compound & symmetry & system & method & result \\
\hline
CuCo$_3$ & P$\bar{6}$m2 & - & DFT (r2SCAN) & average DOS within approximately ±0.2 eV of the Fermi level 0.892 states/eV per atom; average v$_F$ 2.923 10⁵ m/s; spin polarisation near the Fermi level -70.69 %; maximum atom-resolved spin moment 1.857 Bohr magnetons \\
Ni$_3$Co$_3$Fe$_2$ & P$\bar{4}$m2 & biaxial ε$_∥$ = -1.6%, (001) plane & DFT-PBE & average DOS within approximately ±0.2 eV of the Fermi level 0.791 states/eV per atom; spin polarisation near the Fermi level -61.24 %; maximum atom-resolved spin moment 2.734 Bohr magnetons; total energy per atom referenced to zero strain 4.557 meV atom⁻¹; mean in-plane stress (negative in compression) -4.118 GPa \\
alpha-hafnium & - & - & DFT-PBEsol & average DOS within approximately ±0.2 eV of the Fermi level 0.795 states/eV per atom; average v$_F$ 3.948 10⁵ m/s \\
NbSSe & P6$_3$mc & at 1 GPa & DFT (LDA) & average DOS within approximately ±0.2 eV of the Fermi level 0.957 states/eV per atom \\
MoSnS$_4$ & - & freestanding sheet, under an in-plane biaxial strain of +2% & RPBE & average DOS within approximately ±0.2 eV of the Fermi level 0.415 states/eV per atom \\
HfNbO4 & R-3m & - & DFT-PBEsol & average DOS within approximately ±0.2 eV of the Fermi level 0.964 states/eV per atom \\
MoRu2Al & Fm-3m & - & r²SCAN+rVV10 & average DOS within approximately ±0.2 eV of the Fermi level 0.904 states/eV per atom; average v$_F$ 2.575 10⁵ m/s; G$_{Hill}$ 99.67 GPa; Young's modulus (Voigt–Reuss–Hill average) 266.1 GPa; C11 363.9 GPa; C12 220.5 GPa \\
Bi$_2$Co$_2$BaO & P4/mmm & biaxial ε$_∥$ = -0.75%, (001) plane & DFT-PBEsol & average DOS within approximately ±0.2 eV of the Fermi level 1.083 states/eV per atom; spin polarisation near the Fermi level -29.26 %; maximum atom-resolved spin moment 1.346 Bohr magnetons \\